{"formula": "rock-salt BaSe", "sg": "Fm-3m", "case": "-0.5% uniaxial strain along [110]", "xc": "DFT (PBEsol)", "mh* (harmonic average over directions) [m0]": 0.449, "strain energy per atom [meV per atom]": 0.155, "uniaxial stress σ (positive in tension) [GPa]": -0.237}
{"formula": "rhombohedral CaCN2", "sg": "No. 166", "xc": "DFT (PBEsol)", "mh* (harmonic average over directions) [m0]": 0.821}
{"formula": "zinc blende InP", "xc": "rSCAN", "mh* (harmonic average over directions) [m0]": 0.165, "measured": "hole mass 0.6 m_e (zincblende)"}
{"formula": "tetragonal LaPS4", "sg": "No. 82", "xc": "DFT (r2SCAN)", "mh* (harmonic average over directions) [m0]": 0.873}